{"compound": "Lu₆Ge₄O₁₇", "space_group": "P2/c", "method": "DFT-HSE06", "ΔH_f [eV atom⁻¹]": -2.88}
{"compound": "Ba₆Bi₃O", "space_group": "Cmc2₁", "system": "(021) surface", "method": "r2SCAN+rVV10", "E_surf [J/m²]": 0.47}
{"compound": "GdV₆Sn₆", "space_group": "P6/mmm", "system": "(101̄1) surface", "method": "DFT-r2SCAN", "E_surf [J/m²]": 1.38}
{"compound": "AcRh₆Sn₄", "space_group": "P6̄m2", "method": "DFT-r2SCAN", "V/N [Å³/atom]": 18.8}
{"compound": "LaMoO3", "space_group": "Pnma", "method": "r2SCAN+U", "V/N [Å³/atom]": 13.5}
{"compound": "Li3Sr3Ni4N4", "space_group": "Immm", "method": "DFT-r2SCAN", "remark": "the magnetic order is undecided", "maximum local moment m_max [μ_B]": 0.12, "magnetisation μ_0M [T]": 0.03, "absolute spin polarisation at the Fermi level [%]": 17, "E(lowest non-FM order) − E(FM) [meV per magnetic atom]": -6}
{"compound": "ordered Ga₀.₅Al₀.₅Sb", "space_group": "P4̄m2", "method": "r2SCAN+rVV10", "volumetric mass density [g/cm^3]": 4.90, "energy relative to competing phases [meV/atom]": 4, "cohesive energy (E_coh) [eV atom⁻¹]": 3.31}
{"compound": "Mg₇Au₂Sn", "space_group": "R3̄m", "method": "r2SCAN with spin-orbit coupling", "E_inv (r2SCAN, negative for inverted bands) [eV]": -0.16}
{"compound": "Ti₈Al₄C₃O", "space_group": "P6₃/mmc", "method": "DFT-r2SCAN", "V/N [Å³/atom]": 13.6}
{"compound": "Li₂PdGa", "space_group": "F4̄3m", "method": "G0W0@r2SCAN", "G0W0 quasiparticle lifetime of electrons 2 eV above the Fermi level [fs]": 5.4, "G0W0 electron inelastic mean free path at 2 eV [nm]": 5.9, "G0W0 electron inelastic mean free path at 5 eV [nm]": 1.3, "G0W0 quasiparticle lifetime of holes 2 eV below the Fermi level [fs]": 7.5, "hot-hole inelastic mean free path λ_h at 2 eV from one-shot GW [nm]": 3.85}
{"compound": "Tl₃TaO₄", "space_group": "Imm2", "method": "r2SCAN, of the electrons alone, at long wavelengths", "birefringence magnitude": 0.028, "refractive index (RI)": 2.141}
{"compound": "smithite (AgAsS2)", "space_group": "C2/c", "method": "DFT-r2SCAN", "total magnetic moment per atom [μB per atom]": 0.00}